Computed values

We ran PBEsol+SOC on SmZn2Ge2 (I4/mmm) and found that its net magnetic moment μ is 1.17 μB per atom.